Computed values

When the etch step XeF2(g) → 2 F (each on 1 Ge) + Xe (near the surface, with no covalent bond to it) (XeF2 breaking its Xe-F bond) on bare Ge(111), with adatoms and rest atoms (2×2) (1.66 nm² cell) is calculated with RPBE//r2SCAN+rVV10 (remark: not checked against measurements), the E_ads = E(surface + reactant) − E(surface) − E(reactant) is 0.16 eV and the product energy relative to the separated reactants is -4.40 eV.
We ran rev-vdW-DF2//r2SCAN+rVV10 on the ligand transfer F* + HCOOH → HCOO* + HF, which hands HCOO to a top Li atom (originally bonded to 5 F) on LiF(100) (1.18 nm² cell) (remark: not checked against measurements) and found that its E_ads of the reactant prior to reaction (more negative = stronger binding) is -0.56 eV.
When the reaction Ga(CH3)3(g) → Ga(CH3)2* + CH3* (dissociative adsorption; Ga(CH3)2 goes to the N atom and CH3 to the Ga atom) at two bonded surface atoms (bare Ga and bare N) on −1.5% biaxially strained clean GaN(10-10) (surface cell area 1.28 nm²) is calculated with r2SCAN+rVV10 (remark: not checked against measurements), the adsorption energy before reaction, E(adsorbed) − E(separated) is -1.75 eV and the reaction energy from separated reactants to product is -2.63 eV.
We ran RPBE//r2SCAN+rVV10 on the reaction N-H* + Ga(NMe2)3 → N-Ga(NMe2)2* + HNMe2 (first ligand exchange) on β-phase Si3N4(0001) at coverages of 6.0 NH2 nm⁻² and 6.0 NH nm⁻² (1.50 nm² surface cell) (remark: not checked against measurements) and found that its E(pre-reaction complex) − E(surface) − E(gas-phase reactant) is 0.49 eV, its energy of the separated products relative to the separated reactants is 0.12 eV, its overall reaction energy at the most favourable site found (isolated reactants → isolated products) is 0.28 eV, its ΔE (separated reactants → adsorbed products, before desorption) is 0.09 eV and its E_des of the gas-phase product is 0.02 eV.
We ran HSE06-D3(BJ)//r2SCAN+rVV10 on the reaction O-Si(OMe)3* + H2O → O-Si(OH)(OMe)2* + MeOH (co-reactant's ligand exchange; following O-H* + Si(OMe)4 → O-Si(OMe)3* + MeOH; the grafted Si is bonded to one O of the surface) on low-cristobalite SiO2(101) carrying 4.9 single (Q³) SiOH groups per 100 Å² (1.63 nm² surface cell) (remark: not checked against measurements) and found that its E(pre-reaction complex) − E(surface) − E(gas-phase reactant) is -0.75 eV, its energy of the separated products relative to the separated reactants is 0.17 eV, its overall reaction energy at the most favourable site found (isolated reactants → isolated products) is 0.01 eV, its ΔE (separated reactants → adsorbed products, before desorption) is -0.42 eV and its E_des of the gas-phase product is 0.60 eV.
When the ligand transfer F* + TiCl4 → Cl* + TiFCl3, which hands Cl to a top Ga atom (originally bonded to 3 F and 2 O; already with 2 Cl in place of as many F) on fluorine-passivated β-Ga2O3(010) with 11.6 fluorine atoms per nm² (surface unit cell of 1.37 nm²) is calculated with HSE06-D3(BJ)//r2SCAN+rVV10 (remark: not checked against measurements; the surface is metastable, as it has a lower form), the E_ads of the reactant prior to reaction (more negative = stronger binding) is -1.38 eV.
We ran RPBE//r2SCAN+rVV10 on the reaction Si-H* + AlMe3 → Si-AlMe2* + CH4 (ligand exchange on a hydrogen-ended surface) on H-saturated 4H-SiC(0001) surface, one H per top Si (0.98 nm² surface cell) (remark: not checked against measurements; on the hexagonally stacked one of this polytype's two terraces) and found that its E(pre-reaction complex) − E(surface) − E(gas-phase reactant) is 0.23 eV, its energy of the separated products relative to the separated reactants is 0.11 eV, its ΔE (separated reactants → adsorbed products, before desorption) is 0.21 eV and its E_des of the gas-phase product is -0.11 eV.
We ran HSE06-D3(BJ)//r2SCAN+rVV10 on the etch step HCl(g) → Cl (on 1 Ti) + H (on 1 O), with the surface's Ti-F formed (HCl splitting its H-Cl bond, starting over Ti and O) on fluorinated anatase-phase TiO2(001) with 4.7 nm⁻² of terminal F (surface unit cell of 1.28 nm²) (remark: not checked against measurements) and found that its E_ads of the reactant prior to reaction (more negative = stronger binding) is -0.18 eV and its reaction energy relative to the separated reactants is -0.60 eV.
When the reaction C-H* + ZnEt2 → C-ZnEt* + C2H6 (ligand exchange on a hydrogen-ended surface) on diamond(111) covered by a monolayer of H, one per top C atom (surface cell area 0.88 nm²) is calculated with ωB97M-V//r2SCAN+rVV10 with a CCSD(T) cluster correction (remark: not checked against measurements), the adsorption energy before reaction, E(adsorbed) − E(separated) is -0.58 eV, the overall reaction energy, from separated reactants to separated products is -0.25 eV, the reaction energy ΔE, separated reactants → adsorbed products (before desorption) is -0.56 eV and the desorption energy of the gas-phase product is 0.31 eV.
We ran RPBE//r2SCAN+rVV10 on the reaction O-H* + ZrCl4 → O-ZrCl3* + HCl (first ligand exchange) on hydroxylated wurtzite ZnO(0001) with 5.6 bridging OH/nm² (surface cell area 1.08 nm²) (remark: not checked against measurements; a more strongly bound state lies off this path; the polar slab has an unscreened field) and found that its adsorption energy before reaction, E(adsorbed) − E(separated) is -2.06 eV.
We ran r2SCAN+rVV10 on the reaction O-H* + SiH2Cl2 → O-SiH2Cl* + HCl (first ligand exchange) on a-InGaZnO4 slab with a surface OH concentration of 6.9 per nm² (1.16 nm² surface cell) (remark: not checked against measurements; one patch of a glass that a learned potential made) and found that its E(pre-reaction complex) − E(surface) − E(gas-phase reactant) is -1.11 eV, its energy of the separated products relative to the separated reactants is -0.42 eV, its overall reaction energy at the most favourable site found (isolated reactants → isolated products) is -0.66 eV, its ΔE (separated reactants → adsorbed products, before desorption) is -0.97 eV and its E_des of the gas-phase product is 0.55 eV.
We ran r2SCAN+rVV10 on the reaction AlMe2(OiPr) → AlMe(OiPr)* + Me* (dissociative adsorption) on Co(0001) clean surface (surface cell area 0.84 nm²) (remark: not checked against measurements) and found that its adsorption energy before reaction, E(adsorbed) − E(separated) is -1.87 eV, its reaction energy from separated reactants to product is -2.23 eV and its E(product, best site found) − E(separated reactants) is -2.31 eV.
We ran r2SCAN+rVV10 on the etch step *InF + HF(g) → *InF-F + H (on 1 O) (HF splitting its H-F bond; once the site has reacted with 1 HF) on bare bixbyite In2O3(111) (1.78 nm² cell) (remark: not checked against measurements) and found that its E_ads = E(surface + reactant) − E(surface) − E(reactant) is -1.17 eV and its product energy relative to the separated reactants is -1.27 eV.
We ran RPBE//r2SCAN+rVV10 on the etch step Cl(g) → Cl (on its neighbour Si), with the surface's Si-Si parted (the first reaction of Cl• near the C-Si back bond of (*Si)2CCl2; once the site has reacted with 1 Cl2; C in place of the reacting Si atom) on Si(100)-(2×1), with one Cl on each dimer atom (1.18 nm² cell) (remark: not checked against measurements; includes the strain of a crowded layer; without the halogen atom's spin-orbit coupling) and found that its E_ads of the reactant prior to reaction (more negative = stronger binding) is -0.12 eV.
We ran rev-vdW-DF2//r2SCAN+rVV10 on the reaction O-H* + HfCp(NMe2)3 → O-Hf(C5H5)(NMe2)2* + HNMe2 (first ligand exchange) on hydroxylated m-ZrO2(-111) with 4.5 bridging OH per nm² (1.33 nm² surface cell) (remark: not checked against measurements; includes a rearrangement of the surface) and found that its E(pre-reaction complex) − E(surface) − E(gas-phase reactant) is -1.20 eV.
When the etch step (*Ge)2(*SiH)Ge• + Cl2(g) → (*Ge)2(*SiH)GeCl + Cl(g) (the dangling bond taking Cl from Cl2) on Si0.5Ge0.5(100)-(2×1), with one H on each dimer atom (1.22 nm² cell) is calculated with r2SCAN+rVV10 (remark: not checked against measurements; one random arrangement of the alloy; without the halogen atom's spin-orbit coupling), the E_ads = E(surface + reactant) − E(surface) − E(reactant) is -0.30 eV.
When the reaction O-H* + YCp3 → O-Y(C5H5)2* + CpH (first ligand exchange) on hydroxylated α-Al2O3(0001) (15.3 bridging OH nm⁻²) (1.37 nm² surface cell) is calculated with HSE06-D3(BJ)//r2SCAN+rVV10 (remark: not checked against measurements; a ligand has slipped in that state), the E(pre-reaction complex) − E(surface) − E(gas-phase reactant) is -1.23 eV.
When the ligand transfer F* + SiHCl(CH3)2 → Cl* + SiHF(CH3)2, which hands Cl to a top Ga atom (originally bonded to 6 F) on GaF3(01-12) surface at a six-coordinate site (surface unit cell of 2.01 nm²) is calculated with ωB97M-V//r2SCAN+rVV10 (remark: not checked against measurements), the E_ads of the reactant prior to reaction (more negative = stronger binding) is -1.11 eV, the net reaction energy including product desorption, relative to the separated reactants is -0.64 eV, the reaction energy before product desorption, relative to the separated reactants is -1.97 eV and the desorption energy of the volatile product is 1.33 eV.
We ran RPBE//r2SCAN+rVV10 on the reaction GeH4(g) + H* → GeH3* + H2(g) (exchange with a surface group; the molecule's Ge atom gives one of its own H atoms to the leaving group, and takes the surface's) at a surface N atom on H-covered AlN(000-1) surface (H atop 3 of 4 outermost atoms, 1.00 nm² lateral cell) (remark: not checked against measurements) and found that its E(pre-reaction complex) − E(surface) − E(gas-phase reactant) is 0.11 eV, its energy of the separated products relative to the separated reactants is 0.49 eV, its ΔE (separated reactants → adsorbed products, before desorption) is 0.50 eV and its E_des of the gas-phase product is 0.00 eV.
We ran r2SCAN+rVV10 on the reaction OH* + MeOH → OMe* + H2O (surface group's replacement) on hydroxylated rutile SnO2(110), with 4.7 terminal OH and 4.7 bridging OH per nm² (1.29 nm² cell) (remark: not checked against measurements; sensitive to the slab's thickness) and found that its adsorption energy before reaction, E(adsorbed) − E(separated) is -0.67 eV and its overall reaction energy, from separated reactants to separated products is 0.02 eV.
We ran rev-vdW-DF2//r2SCAN+rVV10 on the etch step PF3(g) → F (on 1 Ge) + PF2 (on 1 O) (PF3 breaking its P-F bond) on clean rutile GeO2(110) surface (1.07 nm² supercell) (remark: not checked against measurements; sensitive to the slab's thickness) and found that its E_ads = E(surface + reactant) − E(surface) − E(reactant) is -0.53 eV and its product energy relative to the separated reactants is -1.21 eV.
We ran r2SCAN+rVV10 on the etch step HF(g) → F (on 2 Ni) + H (on 2 Ni) (HF breaking its H-F bond) on bare Ni(100) surface (surface unit cell of 0.96 nm²) (remark: not checked against measurements) and found that its E_ads of the reactant prior to reaction (more negative = stronger binding) is -0.33 eV and its reaction energy relative to the separated reactants is -1.40 eV.
We ran RPBE//r2SCAN+rVV10 on the etch step *AsH + HF(g) → F (on 1 Ga) + *AsH-H (HF splitting its H-F bond; once the site has reacted with 1 HF) on (110) face of In0.5Ga0.5As with no preadsorbed species (1.46 nm² supercell) (remark: not checked against measurements; the alloy is an ordered stand-in) and found that its E_ads = E(surface + reactant) − E(surface) − E(reactant) is -0.59 eV and its product energy relative to the separated reactants is 0.46 eV.
When the reaction Al(CH3)3(g) + NH2* → NH(Al(CH3)2)* + CH4(g) (exchange with a surface group; the two bonds swap partners) at a surface In atom on otherwise clean InN(10-10) surface (H on an adjacent N, 1.61 nm² surface cell) is calculated with HSE06-D3(BJ)//r2SCAN+rVV10 (remark: not checked against measurements; the surface rearranged as it relaxed), the adsorption energy before reaction, E(adsorbed) − E(separated) is -2.96 eV, the overall reaction energy, from separated reactants to separated products is -2.68 eV, the reaction energy ΔE, separated reactants → adsorbed products (before desorption) is -2.98 eV and the desorption energy of the gas-phase product is 0.30 eV.